When Zr3CuN (Cmcm) is calculated with PET-MAD-S 1.6 (machine-learned potential) (remark: without LO-TO splitting), the maximum zone-center phonon frequency (no LO-TO splitting) is 495 cm⁻¹.
We ran PET-OMat-S (machine-learned potential) on Sc2Co2Ge3 (Cmcm) (remark: without LO-TO splitting) and found that its maximum zone-center phonon frequency (no LO-TO splitting) is 298 cm⁻¹.